* GaAs (gallium arsenide) in F-43m, substitutional O on the As sublattice at an anti-phase boundary on (110), laterally shifted from the ideal geometry, q = +1, referenced to the corresponding bulk site: r²SCAN (VASP) (remark: not checked against measurements; the reference site may not be converged; the charge may not stay on the guest) site energy at 1.1 Å from the fault center with 1 As and 3 Ga neighbors -0.053 eV, site energy at 3.0 Å from the fault center with 4 Ga neighbors -0.237 eV, site energy at 5.0 Å from the fault center with 4 Ga neighbors 0.002 eV, site energy at 7.0 Å from the fault center with 4 Ga neighbors -0.094 eV
* C in Fd-3m, Ga on C's site at the intrinsic stacking fault on (111), charge 0, with its carrier, as in a heavily doped crystal, relative to its site in the bulk: PBEsol on rescaled r²SCAN geometries (VASP) (remark: not checked against measurements) site energy ΔE in a hexagonal (ABA) stacking environment, 0.3 Å from the central plane of the planar defect -0.636 eV, site energy ΔE in a hexagonal (ABA) stacking environment, 1.8 Å from the central plane of the planar defect -0.306 eV
* BP (boron phosphide) in F-43m, Tl solute atom at an B lattice site, coherent TB on (111),, rotation-type twin, net charge 0, vs. the equivalent bulk site: PBEsol on rescaled r²SCAN geometries (VASP) (remark: not checked against measurements) site energy at 1.0 Å from the fault center toward the anion face (hexagonal stacking) -0.226 eV, segregation energy in a cubic-stacked layer 1.6 Å from the fault centre towards the cation face -0.138 eV
* Ag (silver) in Fm-3m, La solute atom at an Ag lattice site, coherent TB on (111),, with respect to the same site in the bulk: RPBE on rescaled r²SCAN geometries (VASP) (remark: not checked against measurements) site energy ΔE in a hexagonal (ABA) stacking environment, 0.0 Å from the central plane of the planar defect -0.023 eV, E$_{seg}$ (cubic stacking, 2.4 Å from the fault midplane) -0.015 eV
* Mo (molybdenum) in Im-3m, zinc as a solute on the (110) face, unreconstructed vicinal (5 4 -1) surface, steps along [1-11], terrace width 11.5 Å, one Zn per 8.1 Å of step length, relative to Zn substituting for a surface-layer Mo atom at the terrace center: RPBE on rescaled PBEsol geometries (remark: not checked against measurements) substitutional site energy at a step-edge Mo position -0.24 eV, site energy for substitution of a top-layer Mo atom at the foot of the step 0.72 eV, site energy as a step-attached adatom (extra Mo atom referenced to the bulk) -0.22 eV, site energy of the solute adsorbed on the terrace, with a bulk reservoir for the extra molybdenum atom 0.31 eV